Calculated properties

formula, symmetry, functional, bulk modulus [GPa]
ZnAlSbTe, "Pca2₁, no. 29", r²SCAN, 51
Zn2InOF5, Cmmm, r²SCAN+rVV10, 128
NaGe3P3, Pmc21, r²SCAN+rVV10, 32
HgCd2BeTe4, I-42m, r²SCAN+rVV10, 47